First-principles data

* Zr$_{2}$VGe$_{3}$Sb$_{3}$ (P4/nmm): r²SCAN atomic volume 19.9 Å^3/atom
* RaCu2ThSe4 (C2/m): r2SCAN+rVV10 net magnetic moment μ 0.00 μB/atom
* LiB3CO3 (C2): r²SCAN net magnetic moment μ 0.00 μB/atom
* SmTaO$_{4}$ (Cmc2$_{1}$): r2SCAN+rVV10 E$_{f}$ -3.52 eV atom⁻¹
* ordered Ba$_{0.5}$Ca$_{0.5}$Al$_{2}$O$_{4}$ (Imm2): r²SCAN ρ$_{calc}$ 3.73 g/cm³, energy relative to competing phases -10 meV/atom, cohesive energy per atom 6.28 eV atom⁻¹
* KTiTaO$_{5}$ (P2$_{1}$/m): r²SCAN calculated lowest direct bandgap 3.97 eV
* TaEuBa2O6 (I4/m, #87): r²SCAN calculated lowest direct bandgap 0.70 eV
* Ba$_{2}$B$_{6}$O$_{11}$ (Fdd2): r²SCAN ρ$_{calc}$ 4.13 g/cm³, energy relative to competing phases 18 meV/atom, cohesive energy per atom 6.64 eV atom⁻¹
* BaMg5As4 (I-4m2): HSEsol net magnetic moment μ 0.00 μB/atom
* TiCuAl (Cmcm): GGA-PBE atomic volume 14.7 Å^3/atom
* TiTaO$_{4}$ (C2/m): r2SCAN+U net magnetic moment μ 0.00 μB/atom
* CaNi$_{3}$ (R$\bar{3}$m): r²SCAN ρ$_{calc}$ 6.33 g/cm³, energy relative to competing phases -6 meV/atom, cohesive energy per atom 4.13 eV atom⁻¹, DOS at the Fermi level 0.69 per eV per atom
* ThNF (Pnma): HSE E$_{f}$ -2.94 eV atom⁻¹
* V$_{2}$PtN (P6$_{3}$/mmc): r²SCAN E$_{f}$ -0.94 eV atom⁻¹
* AgCrF$_{3}$ (C2/c): r2SCAN+U atomic volume 13.4 Å^3/atom
* ordered Sr$_{0.5}$Ca$_{0.5}$F$_{2}$ (R$\bar{3}$m), gap: HSE06, wavelength: 589, thickness: 500: r2SCAN with independent particles and HSE06's gap, at long wavelengths long-wavelength refractive index (IPA) 1.46, independent-particle birefringence Δn in the long-wavelength limit 0.002